* superlattice of alternating rutile TiO2 and ZrO2 layers in the (100) orientation, cation planes per layer: 7/1, stress: 0, space group: P2, axes: ideal rutile: DFT (PBEsol) (remark: the same calculation in r2SCAN+rVV10 missed its lab check; the rutile cell can't hold a distortion that may lower it; functionals disagree on whether it's polar; the cell is polar, so this may be a frozen ferroelectric's response; undoped rutile TiO2 comes out much too soft) a-axis soft-mode frequency 132 cm^-1, soft-mode frequency along the b axis 132 cm^-1, ω_soft (E ∥ c) 95 cm^-1, Δε_soft/ε_ion along a 0.19, soft-mode dielectric strength normalised to the sum over all polar phonons (E ∥ b) 0.53, fractional soft-mode contribution to ε_ion along c 0.21
* perovskite BaZrO3 with 1 Ga for Zr and 1 Nb for Zr in 8 formula units, lowest arrangement found, stress-free, space group C2/m, pseudocubic axes a ≤ b ≤ c: DFT-LDA (remark: the same calculation in r2SCAN+rVV10 missed its lab check) a-axis soft-mode frequency 113 cm^-1, soft-mode frequency along the b axis 113 cm^-1, ω_soft (E ∥ c) 68 cm^-1, Δε_soft/ε_ion along a 0.21, soft-mode dielectric strength normalised to the sum over all polar phonons (E ∥ b) 0.21, fractional soft-mode contribution to ε_ion along c 0.30